Simulation summary

| Compound | System | Method | Remark | Result |
|---|---|---|---|---|
| antiparallel bilayer of CdI2-type ZnCl2 on GaS sliding from AbbA BaC to AbbA CbA stacking | anion positions in capital letters, lowest plane first, strained to remove the lattice mismatch | optB86b-vdW | not checked against measurements; this method probably binds layers somewhat too strongly | interlayer binding energy (in AbbA CbA stacking) 17.77 meV/Å²; barrier to slide out of AbbA CbA stacking 11.66 meV per unit cell; sliding barrier per area (out of AbbA CbA stacking) 1.055 meV/Å²; interlayer sliding barrier out of the AbbA BaC stacking 11.00 meV per unit cell |
| GaS (3 ML, AbbA BccB CaaC stacking) | site letters run upward through the stack, cations lowercase and anions uppercase | rev-vdW-DF2 | not checked against measurements; this method probably binds layers somewhat too strongly | binding energy per interface between layers 15.86 meV Å⁻² |